Calculations on Co₃Be₅B (cobalt beryllium boride) in P-62m with DFT (r2SCAN) yield a calculated electronic band gap of 0.00 eV.
Calculations on the (11-3) face of ordered Hf₀.₈₇₅Zr₀.₁₂₅O₂ in P-1 with DFT (r2SCAN) yield a surface energy of 1.24 J/m².
With hybrid DFT (HSE06), we obtain for Au3Sn5P6 in I-43m a calculated minimum direct band gap of 0.88 eV.
With r2SCAN+rVV10, we obtain for AgMgHgAlO₄ in P2/m a mean atomic volume of 11.7 Å³/atom.
Calculations on the Pt-Tl compound PtTl₂ in I4/mcm with DFT (r2SCAN) yield an enthalpy of formation of -0.10 eV per atom.
Calculations on V2C in P42/mnm with DFT (r2SCAN) yield a principal plasma energy ratio ħω_p,mid/ħω_p,max of 1, a solar-weighted absorptance of a planar surface of 42 %, a daylight transmittance at a film thickness of 10 nm of 20 %, a −ε1/ε2 at 633 nm of 0.00, an optical reflectance for 633 nm light of 53 % and a polarization-dependent reflectance difference (633 nm) of 8 points.
With r2SCAN+D4, we obtain for GeIr₃Te₂ in P-3m1 a mean atomic volume of 18.7 Å³/atom.
Calculations on zinc-blende scandium nitride with r2SCAN with the gap of HSE06, with independent particles yield an imaginary part of the film's refractive index at 532 nm of 0.00 and a n_film(532 nm) of 2.53.
With DFT (r2SCAN), we obtain for Ti₆Ru₃Os₃AsP₅ in P31m an enthalpy of formation of -0.94 eV per atom.
Calculations on Ag₃NOF₈ in P4/n with hybrid DFT (HSE06) yield a calculated electronic band gap of 1.39 eV.
Calculations on Ac₂Ge₂O₇ in P-1 with hybrid DFT (HSE06) yield a calculated electronic band gap of 5.14 eV.
Calculations on the W-Ru-Os compound WRuOs in Cmcm with DFT (r2SCAN) yield a mean atomic volume of 14.5 Å³/atom.
With r2SCAN+rVV10, we obtain for ZnBe₃Se₄ (zinc beryllium selenide) in P-4m2 a bulk modulus of 78 GPa.
Calculations on ScHf₂N₃ (scandium hafnium nitride) in I4/mmm with DFT (r2SCAN) yield a calculated density of 10.70 g cm⁻³, a decomposition energy (negative if stable) of 6 meV atom⁻¹, a cohesive energy Ec of 7.23 eV per atom and a density of states at the Fermi energy of 0.23 per eV per atom.
With hybrid DFT (HSE06), we obtain for LiInGaAsS₂ in Imm2 a hole Fermi surface complexity factor (HSE06) of 7.4, a smallest principal hole effective mass (HSE06) of 0.19 m_0, a largest principal hole effective mass (HSE06) of 28.57 m_0, a min[E_VB1(k) − E_VB2(k)] for the top two valence bands near the VBM (HSE06) of 0.31 eV, an assured valence-band Fermi surface complexity factor Nv*K* from HSE06 of 4.3 and an assured DOS mass md* for holes from HSE06 of 1.29 m_0.
Calculations on ZnInGaGeN4 in I-4 with hybrid DFT (HSE06) yield a calculated minimum direct band gap of 1.93 eV, a calculated band gap with SOC of 1.93 eV, a calculated density of 6.40 g cm⁻³ and a decomposition energy (negative if stable) of 79 meV atom⁻¹.